Calculated properties

S-decorated O vacancy near the interface of amorphous HfO₂ on amorphous In₂O₃, distance from interface 1 into the amorphous In₂O₃: 0.6 Å; TASK (remark: one site in one model; shallow levels aren't counted; the passivant doesn't stay bonded at the defect); thermodynamically stable charge state with EF at the valence band maximum of amorphous In₂O₃: 4 e; defect charge state with the Fermi level at the conduction band edge of amorphous In₂O₃: 0.00 e